Computed values

Task: estimate the MS-PBEl result for a substitutional chlorine impurity at the tellurium site in Sc₂AsTe (space group R3̄m) (1 in 7) (remark: doubtful: it includes the strain energy of another functional's geometry).
Answer: substitution energy 0.13 eV

Q: What does HSE06 hybrid DFT give for Hg substituting for Ag in RaAgSF (space group P4/nmm) (1 in 8)?
A: The substitution energy is 1.18 eV.

Q: What does MACE-MPA-0 (machine-learned potential) give for a substitutional tungsten impurity at the vanadium site in V₂MoB₆ (space group P6/mmm) (1 in 6)?
A: The substitution energy is 1.83 eV.

Q: What does r²SCAN+rVV10 give for a substitutional cadmium impurity at the aluminum site in B2 PdAl (1 in 16) (remark: doubtful: it includes the strain energy of another functional's geometry)?
A: The substitution energy is 0.98 eV.